Computed values

DFT-r2SCAN gives the neutral oxygen vacancy in SrCaHf7O16 in R3 a change of the net moment by a vacancy of 0.00 μB.